Calculated properties

Calculations on W diffusion along the Σ9 (221)[1-10] symmetric tilt grain boundary in fcc Rh with RPBE (remark: the same calculation in r2SCAN missed its lab check) yield a segregation energy from its most stable site in bulk Rh (negative if bound) of -0.15 eV.